We ran HSE06+D3(BJ) on a nanosheet of Nb2WMo2S10 [#8] (layer count 1) and found that its density of states N(E) averaged over approximately E_F ± 0.2 eV is 0.228 states/eV per atom. We ran PBEsol on a (101) slab of Fe2Ir3Zn [#123] (slab thickness = 10.4 Å) and found that its density of states N(E) averaged over approximately E_F ± 0.2 eV is 1.025 states/eV per atom, its degree of spin polarisation around E_F is -1.69 % and its largest local spin magnetic moment μ_spin is 2.815 Bohr magnetons. When Mo3Cr4 [#139] is calculated with LDA, the density of states N(E) averaged over approximately E_F ± 0.2 eV is 0.779 states/eV per atom. When PdNiSb [#216] is calculated with LDA, the density of states N(E) averaged over approximately E_F ± 0.2 eV is 0.646 states/eV per atom and the mean carrier speed at the Fermi energy is 6.643 10⁵ m/s. When the (100) surface of Mg2LaInSi [I4mm] (4.4 Å film) is calculated with r2SCAN, the density of states N(E) averaged over approximately E_F ± 0.2 eV is 0.488 states/eV per atom. When a (110) slab of Ba9Ga4 [#87] (slab thickness = 9.4 Å) is calculated with HISS, the density of states N(E) averaged over approximately E_F ± 0.2 eV is 1.156 states/eV per atom. We ran MS0 on a (110) slab of Ti4CuGa5 [#83] (slab thickness = 17.5 Å) and found that its density of states N(E) averaged over approximately E_F ± 0.2 eV is 0.647 states/eV per atom. We ran PBEsol on the (10-10) surface of Sc4PdNi2Zn [R-3m] (3.9 Å film) and found that its density of states N(E) averaged over approximately E_F ± 0.2 eV is 0.843 states/eV per atom. When a (100) slab of La2Cu2Ga [#71] (slab thickness = 4.3 Å) is calculated with r2SCAN, the density of states N(E) averaged over approximately E_F ± 0.2 eV is 0.961 states/eV per atom. We ran r2SCAN on a (0001) slab of CoNi2 [#164] (slab thickness = 12.0 Å) and found that its density of states N(E) averaged over approximately E_F ± 0.2 eV is 0.961 states/eV per atom, its degree of spin polarisation around E_F is -69.99 % and its largest local spin magnetic moment μ_spin is 1.933 Bohr magnetons. We ran vdW-DF3-opt2 on a slab model of the (11-20) surface of ordered Cs1.5Rb1.5Bi (slab thickness of about 10 Å) and found that its density of states N(E) averaged over approximately E_F ± 0.2 eV is 0.888 states/eV per atom. When a (110) slab of YbAu2 [#139] (slab thickness = 5.2 Å) is calculated with r²SCAN+D4 (remark: doubtful), the density of states N(E) averaged over approximately E_F ± 0.2 eV is 0.238 states/eV per atom. We ran PBEsol on a (10-11) slab of Y3Se2 [#167] (slab thickness = 11.3 Å) and found that its density of states N(E) averaged over approximately E_F ± 0.2 eV is 0.871 states/eV per atom. When Tb2B2C3 [#65] is calculated with PBEsol, the density of states N(E) averaged over approximately E_F ± 0.2 eV is 1.842 states/eV per atom, the degree of spin polarisation around E_F is -92.52 % and the largest local spin magnetic moment μ_spin is 5.906 Bohr magnetons. When a slab model of the (11-20) surface of NiAuSnSb (ca. 10 Å thick, in the ordered crystal's own setting, outermost Sn sites occupied by Ge) is calculated with HSE06, the density of states N(E) averaged over approximately E_F ± 0.2 eV is 0.404 states/eV per atom. When a (10-10) slab of Y6GaSn2 [#189] (slab thickness = 14.2 Å) is calculated with BEEF-vdW, the density of states N(E) averaged over approximately E_F ± 0.2 eV is 1.507 states/eV per atom. When a slab model of the (100) surface of FePt8 (~8 Å slab cut parallel to {110} of the cubic parent structure, with Ag occupying the outermost Pt sites) is calculated with PBEsol, the density of states N(E) averaged over approximately E_F ± 0.2 eV is 0.659 states/eV per atom, the degree of spin polarisation around E_F is -20.43 % and the largest local spin magnetic moment μ_spin is 3.236 Bohr magnetons. When a slab model of the (10-10) surface of Hf2ZnC (ca. 8 Å thick, in the ordered crystal's own setting, outermost Zn sites occupied by Pb) is calculated with vdW-DF3-opt1 (remark: doubtful), the density of states N(E) averaged over approximately E_F ± 0.2 eV is 0.536 states/eV per atom. When a slab model of the (001) surface of Sc2N (slab thickness of about 7 Å) is calculated with LDA, the density of states N(E) averaged over approximately E_F ± 0.2 eV is 1.120 states/eV per atom. When the (010) surface of ScWO4 [Cmmm] (10.4 Å film) is calculated with PBEsol, the density of states N(E) averaged over approximately E_F ± 0.2 eV is 0.483 states/eV per atom. When a (110) slab of Ti2TaFe [#123] (slab thickness = 12.6 Å) is calculated with r²SCAN+rVV10, the density of states N(E) averaged over approximately E_F ± 0.2 eV is 0.736 states/eV per atom. We ran r²SCAN+D3(BJ)-ATM on a (111) slab of Y6In2N [#225] (slab thickness = 11.1 Å) and found that its density of states N(E) averaged over approximately E_F ± 0.2 eV is 1.067 states/eV per atom. We ran PBEsol on the (11-20) surface of LaSc2NO2 [P-3m1] (9.7 Å film) and found that its density of states N(E) averaged over approximately E_F ± 0.2 eV is 0.373 states/eV per atom. We ran PBEsol on the (110) surface of MnRuNiGa [F-43m] (8.3 Å film) and found that its density of states N(E) averaged over approximately E_F ± 0.2 eV is 0.963 states/eV per atom, its degree of spin polarisation around E_F is 32.35 % and its largest local spin magnetic moment μ_spin is 3.409 Bohr magnetons.